DFT results

r2SCAN meta-GGA gives the Mössbauer signal from 197Au nuclei in Sr3Ca2Au (Immm, No. 71) a quadrupole splitting (Au) of 0.57 mm/s, a field gradient Vzz (Au) of 5.16 ×10²¹ V/m² and a field gradient's asymmetry (Au) of 0.45.

r2SCAN meta-GGA gives the Mössbauer signal from 197Au nuclei in CaMgAu2Ga (I-4m2, No. 119) a quadrupole splitting (Au) of -2.41 mm/s, a field gradient Vzz (Au) of -20.1 ×10²¹ V/m² and a field gradient's asymmetry (Au) of 0.92.

r2SCAN+rVV10 predicts that the Mössbauer signal from 197Au nuclei in Ag2AuAsTe4 (P2/m, No. 10) has a quadrupole splitting (Au) of 1.73 mm/s, a field gradient Vzz (Au) of 16.0 ×10²¹ V/m² and a field gradient's asymmetry (Au) of 0.35.

r2SCAN meta-GGA predicts that the Mössbauer signal from 197Au nuclei in CaAu2F8 (P4/mcc, No. 124) has a quadrupole splitting (Au) of -2.31 mm/s, a field gradient Vzz (Au) of -21.7 ×10²¹ V/m² and a field gradient's asymmetry (Au) of 0.13.

r2SCAN+rVV10 gives the 197Au Mössbauer spectrum of BaYAuTeSe2 (Cmcm) a quadrupole splitting (Au) of 0.74 mm/s, a field gradient Vzz (Au) of 6.69 ×10²¹ V/m² and a field gradient's asymmetry (Au) of 0.54.

r2SCAN meta-GGA predicts that the Mössbauer signal from 193Ir nuclei in Ru3Ir (Pmm2, No. 25) has a quadrupole splitting (Ir) of -0.32 mm/s, a field gradient Vzz (Ir) of -2.02 ×10²¹ V/m² and a field gradient's asymmetry (Ir) of 0.49.

r2SCAN meta-GGA predicts that the Mössbauer signal from 193Ir nuclei in Ti4Co3Ir (R-3m, No. 166) has a quadrupole splitting (Ir) of -0.47 mm/s, a field gradient Vzz (Ir) of -3.07 ×10²¹ V/m² and a field gradient's asymmetry (Ir) of 0.00.

r2SCAN meta-GGA predicts that the Mössbauer signal from 197Au nuclei in SrAu2Si2 (I4/mmm, No. 139) has a quadrupole splitting (Au) of 0.44 mm/s, a field gradient Vzz (Au) of 4.15 ×10²¹ V/m² and a field gradient's asymmetry (Au) of 0.00.

r2SCAN+rVV10 predicts that the Mössbauer signal from 197Au nuclei in Sr2CuAuSb2 (P-6m2, No. 187) has a quadrupole splitting (Au) of 4.84 mm/s, a field gradient Vzz (Au) of 45.6 ×10²¹ V/m² and a field gradient's asymmetry (Au) of 0.00.

r2SCAN meta-GGA gives the 197Au Mössbauer spectrum of FrAu (Cmcm) a quadrupole splitting (Au) of 2.17 mm/s, a field gradient Vzz (Au) of 18.8 ×10²¹ V/m² and a field gradient's asymmetry (Au) of 0.73.

r2SCAN meta-GGA predicts that the Mössbauer signal from 197Au nuclei in Sr2Au4In2Ga (I4/mmm, No. 139) has a quadrupole splitting (Au) of -2.42 mm/s, a field gradient Vzz (Au) of -22.3 ×10²¹ V/m² and a field gradient's asymmetry (Au) of 0.37.

r2SCAN meta-GGA predicts that the Mössbauer signal from 197Au nuclei in Y2PtAu (Amm2, No. 38) has a quadrupole splitting (Au) of -2.01 mm/s, a field gradient Vzz (Au) of -17.0 ×10²¹ V/m² and a field gradient's asymmetry (Au) of 0.85.

r2SCAN meta-GGA gives the Mössbauer signal from 197Au nuclei in Ba4AgAu (P4/mmm, No. 123) a quadrupole splitting (Au) of 0.86 mm/s, a field gradient Vzz (Au) of 8.15 ×10²¹ V/m² and a field gradient's asymmetry (Au) of 0.00.

r2SCAN meta-GGA predicts that the Mössbauer signal from 197Au nuclei in Pt6Cu5Au (Immm, No. 71) has a quadrupole splitting (Au) of -0.64 mm/s, a field gradient Vzz (Au) of -5.84 ×10²¹ V/m² and a field gradient's asymmetry (Au) of 0.44.

r2SCAN meta-GGA gives the Mössbauer signal from 193Ir nuclei in Ti4RhIr (P4/mmm, No. 123) a quadrupole splitting (Ir) of -1.66 mm/s, a field gradient Vzz (Ir) of -10.8 ×10²¹ V/m² and a field gradient's asymmetry (Ir) of 0.00.

r2SCAN meta-GGA predicts that the 193Ir Mössbauer spectrum of Ca2RhIrSi2 (Ibam) has a quadrupole splitting (Ir) of 0.91 mm/s, a field gradient Vzz (Ir) of 5.76 ×10²¹ V/m² and a field gradient's asymmetry (Ir) of 0.37.

r2SCAN+rVV10 predicts that the Mössbauer signal from 197Au nuclei in CaAuScTe3 (P21/m, No. 11) has a quadrupole splitting (Au) of 1.24 mm/s, a field gradient Vzz (Au) of 11.0 ×10²¹ V/m² and a field gradient's asymmetry (Au) of 0.63.

r2SCAN meta-GGA gives the Mössbauer signal from 197Au nuclei in CuAu4Si (P4/mmm, No. 123) a quadrupole splitting (Au) of 0.28 mm/s, a field gradient Vzz (Au) of 2.58 ×10²¹ V/m² and a field gradient's asymmetry (Au) of 0.38.

r2SCAN meta-GGA predicts that the Mössbauer signal from 197Au nuclei in Y5RhAu2 (Pbam, No. 55) has a quadrupole splitting (Au) of -3.01 mm/s, a field gradient Vzz (Au) of -27.6 ×10²¹ V/m² and a field gradient's asymmetry (Au) of 0.43.

r2SCAN meta-GGA predicts that the Mössbauer signal from 197Au nuclei in La2AuGe3 (C2/m, No. 12) has a quadrupole splitting (Au) of 1.05 mm/s, a field gradient Vzz (Au) of 9.86 ×10²¹ V/m² and a field gradient's asymmetry (Au) of 0.15.

r2SCAN meta-GGA predicts that the Mössbauer signal from 197Au nuclei in Pd6Au2Zn (C2/m, No. 12) has a quadrupole splitting (Au) of -0.18 mm/s, a field gradient Vzz (Au) of -1.49 ×10²¹ V/m² and a field gradient's asymmetry (Au) of 0.84.

r2SCAN meta-GGA predicts that the Mössbauer signal from 197Au nuclei in CuAuZn5 (Imma, No. 74) has a quadrupole splitting (Au) of -1.23 mm/s, a field gradient Vzz (Au) of -11.6 ×10²¹ V/m² and a field gradient's asymmetry (Au) of 0.12.

r2SCAN+rVV10 predicts that the Mössbauer signal from 197Au nuclei in AuGaTe2 (Pna21, No. 33) has a quadrupole splitting (Au) of -0.80 mm/s, a field gradient Vzz (Au) of -7.13 ×10²¹ V/m² and a field gradient's asymmetry (Au) of 0.63.

r2SCAN meta-GGA gives the Mössbauer signal from 193Ir nuclei in La2CoIrN (P4/mmm, No. 123) a quadrupole splitting (Ir) of -0.07 mm/s.

r2SCAN+rVV10 gives the Mössbauer signal from 193Ir nuclei in Ac2IrTe (R-3m, No. 166) a quadrupole splitting (Ir) of -1.45 mm/s, a field gradient Vzz (Ir) of -9.37 ×10²¹ V/m² and a field gradient's asymmetry (Ir) of 0.00.

r2SCAN meta-GGA predicts that the Mössbauer signal from 119Sn nuclei in Ca8In2Sn (C2/m, No. 12) has a quadrupole splitting (Sn) of 0.71 mm/s, a field gradient Vzz (Sn) of -8.07 ×10²¹ V/m² and a field gradient's asymmetry (Sn) of 0.60.

r2SCAN meta-GGA predicts that the 197Au Mössbauer spectrum of Ca4PtAu2 (R-3m) has a quadrupole splitting (Au) of -0.90 mm/s, a field gradient Vzz (Au) of -8.48 ×10²¹ V/m² and a field gradient's asymmetry (Au) of 0.00.

r2SCAN meta-GGA gives the Mössbauer signal from 197Au nuclei in AuV2O6 (C2/c, No. 15) a quadrupole splitting (Au) of 0.79 mm/s, a field gradient Vzz (Au) of 6.66 ×10²¹ V/m² and a field gradient's asymmetry (Au) of 0.84.

r2SCAN+rVV10 gives the Mössbauer signal from 197Au nuclei in Ba5AuBi2O (P4/mmm, No. 123) a quadrupole splitting (Au) of 3.18 mm/s, a field gradient Vzz (Au) of 30.0 ×10²¹ V/m² and a field gradient's asymmetry (Au) of 0.00.

r2SCAN meta-GGA predicts that the Mössbauer signal from 193Ir nuclei in Co4IrS8 (C2/m, No. 12) has a quadrupole splitting (Ir) of 1.12 mm/s, a field gradient Vzz (Ir) of 7.08 ×10²¹ V/m² and a field gradient's asymmetry (Ir) of 0.42.

r2SCAN meta-GGA predicts that the 197Au Mössbauer spectrum of BaAu2Ge (I-4m2) has a quadrupole splitting (Au) of -5.20 mm/s, a field gradient Vzz (Au) of -47.3 ×10²¹ V/m² and a field gradient's asymmetry (Au) of 0.47.

r2SCAN meta-GGA predicts that the 193Ir Mössbauer spectrum of La2IrGe3 (Pmm2) has a quadrupole splitting (Ir) of 5.32 mm/s, a field gradient Vzz (Ir) of 34.2 ×10²¹ V/m² and a field gradient's asymmetry (Ir) of 0.26.